Computed values

At the r²SCAN+D3(BJ) level, CsK2RbAu2P2 [Pm] (+2% biaxial strain in the (001) plane) shows an energy relative to the unstrained cell of 1.731 meV/atom and a mean in-plane stress, positive in tension of 0.448 GPa.
According to SevenNet-l3i5 (machine-learned potential), cubic WO₃ (ε_biax = +1.2% in the (111) plane) has an energy relative to the unstrained cell of 3.354 meV/atom and a mean in-plane stress, positive in tension of 3.099 GPa.